r2SCAN+rVV10 run on SrGa₂Se₄ [Cccm] finished: square root of the per-axis mean-square displacement (MSD) of Sr at 0 K = 0.048 Å, square root of the per-axis mean-square displacement (MSD) of Ga at 0 K = 0.044 Å, square root of the per-axis mean-square displacement (MSD) of Se at 0 K = 0.044 Å
r2SCAN+rVV10 run on Li₂HgGeSe₄ [I4̄2m] finished: square root of the per-axis mean-square displacement (MSD) of Li at 0 K = 0.092 Å, square root of the per-axis mean-square displacement (MSD) of Hg at 0 K = 0.046 Å, square root of the per-axis mean-square displacement (MSD) of Ge at 0 K = 0.043 Å, square root of the per-axis mean-square displacement (MSD) of Se at 0 K = 0.048 Å
r2SCAN+rVV10 run on SnGe7Te8 [R3m] finished: square root of the per-axis mean-square displacement (MSD) of Sn at 0 K = 0.043 Å, square root of the per-axis mean-square displacement (MSD) of Ge at 0 K = 0.050 Å, square root of the per-axis mean-square displacement (MSD) of Te at 0 K = 0.041 Å
r2SCAN+rVV10 run on AgCd2InSe4 [I-42m] finished: square root of the per-axis mean-square displacement (MSD) of Ag at 0 K = 0.057 Å, square root of the per-axis mean-square displacement (MSD) of Cd at 0 K = 0.049 Å, square root of the per-axis mean-square displacement (MSD) of In at 0 K = 0.044 Å, square root of the per-axis mean-square displacement (MSD) of Se at 0 K = 0.047 Å
DFT (r2SCAN) run on LiLa₄AuO₈ [Cmmm] finished: square root of the per-axis mean-square displacement (MSD) of Li at 0 K = 0.091 Å, square root of the per-axis mean-square displacement (MSD) of La at 0 K = 0.032 Å, square root of the per-axis mean-square displacement (MSD) of Au at 0 K = 0.029 Å, square root of the per-axis mean-square displacement (MSD) of O at 0 K = 0.059 Å
DFT (r2SCAN) run on YCuSb₂ [P4/nmm] finished: square root of the per-axis mean-square displacement (MSD) of Y at 0 K = 0.042 Å, square root of the per-axis mean-square displacement (MSD) of Cu at 0 K = 0.055 Å, square root of the per-axis mean-square displacement (MSD) of Sb at 0 K = 0.038 Å
DFT (r2SCAN) run on BaNi2Si2 [Cmcm] finished: square root of the per-axis mean-square displacement (MSD) of Ba at 0 K = 0.042 Å, square root of the per-axis mean-square displacement (MSD) of Ni at 0 K = 0.043 Å, square root of the per-axis mean-square displacement (MSD) of Si at 0 K = 0.050 Å
r2SCAN+U run on Ba₂NiO₄ [I4/mmm] finished: square root of the per-axis mean-square displacement (MSD) of Ba at 0 K = 0.035 Å, square root of the per-axis mean-square displacement (MSD) of Ni at 0 K = 0.038 Å, square root of the per-axis mean-square displacement (MSD) of O at 0 K = 0.061 Å
r2SCAN+U run on MgNiPdF6 [P42nm] finished: square root of the per-axis mean-square displacement (MSD) of Mg at 0 K = 0.050 Å, square root of the per-axis mean-square displacement (MSD) of Ni at 0 K = 0.040 Å, square root of the per-axis mean-square displacement (MSD) of Pd at 0 K = 0.035 Å, square root of the per-axis mean-square displacement (MSD) of F at 0 K = 0.062 Å
DFT (r2SCAN) run on MgSi(BO3)2 [R-3] finished: square root of the per-axis mean-square displacement (MSD) of Mg at 0 K = 0.050 Å, square root of the per-axis mean-square displacement (MSD) of Si at 0 K = 0.039 Å, square root of the per-axis mean-square displacement (MSD) of B at 0 K = 0.049 Å, square root of the per-axis mean-square displacement (MSD) of O at 0 K = 0.048 Å
r2SCAN+rVV10 run on SrCa3Se4 [P4/mmm] finished: square root of the per-axis mean-square displacement (MSD) of Sr at 0 K = 0.041 Å, square root of the per-axis mean-square displacement (MSD) of Ca at 0 K = 0.053 Å, square root of the per-axis mean-square displacement (MSD) of Se at 0 K = 0.043 Å
DFT (r2SCAN) run on SrTiN₂ [P4/nmm] finished: square root of the per-axis mean-square displacement (MSD) of Sr at 0 K = 0.040 Å, square root of the per-axis mean-square displacement (MSD) of Ti at 0 K = 0.036 Å, square root of the per-axis mean-square displacement (MSD) of N at 0 K = 0.058 Å
DFT (r2SCAN) run on Gd₂Ru₂O₇ [Fd3̄m] finished: square root of the per-axis mean-square displacement (MSD) of Gd at 0 K = 0.033 Å, square root of the per-axis mean-square displacement (MSD) of Ru at 0 K = 0.029 Å, square root of the per-axis mean-square displacement (MSD) of O at 0 K = 0.054 Å
DFT (r2SCAN) run on Ta₃SiC [Cmcm] finished: square root of the per-axis mean-square displacement (MSD) of Ta at 0 K = 0.027 Å, square root of the per-axis mean-square displacement (MSD) of Si at 0 K = 0.042 Å, square root of the per-axis mean-square displacement (MSD) of C at 0 K = 0.050 Å
DFT (r2SCAN) run on Mo₃Al₈ [C2/m] finished: square root of the per-axis mean-square displacement (MSD) of Mo at 0 K = 0.031 Å, square root of the per-axis mean-square displacement (MSD) of Al at 0 K = 0.049 Å
DFT (r2SCAN) run on ordered In₁.₇₅Ga₀.₂₅O₃ [C2/c] finished: square root of the per-axis mean-square displacement (MSD) of In at 0 K = 0.032 Å, square root of the per-axis mean-square displacement (MSD) of Ga at 0 K = 0.037 Å, square root of the per-axis mean-square displacement (MSD) of O at 0 K = 0.053 Å